compound & system & method & remark & average change in silicon 2p binding energy from its perfect-crystal value for 3 atoms 2.9 Å from the defect center (initial-state approximation) [eV] & average change in silicon 2p binding energy from its perfect-crystal value for 3 atoms 3.0 Å from the defect center (initial-state approximation) [eV] & average change in silicon 2p binding energy from its perfect-crystal value for 6 atoms 3.9 Å from the defect center (initial-state approximation) [eV] & average change in silicon 2p binding energy from its perfect-crystal value for 3 atoms 4.0 Å from the defect center (initial-state approximation) [eV] \\
\hline
Si (elemental silicon) & As substitutional paired with a monovacancy, q = +1 & r²SCAN & such values missed their lab check; one k-point can split like atoms by about 0.3 eV; the frozen core may make Si's shifts 10 to 20% too large & 0.74 & 0.44 & 0.36 & 0.20 \\